First-principles data

GGA-PBEsol predicts that a (100) slab of HfCoNiSi2 (I-4m2) (5.5 Å film) has a surface energy σ of 2.6 J/m2.